Simulation summary

Calculations on N-covered Ag(111) at a coverage of 10.4 N atoms/nm², starting from the clean surface (0.86 nm² supercell) with r²SCAN+rVV10 (remark: a rebuilt layer, which a real surface needn't reach; from a provisional projection) yield an initial-state average ICOHP of the back bonds to Ag left unbroken, for surface Ag that gains 2 added N neighbours of -0.61 eV and a mean ICOHP of the intact Ag–Ag back bonds after modification, for surface Ag bonded to 2 added N of -0.37 eV.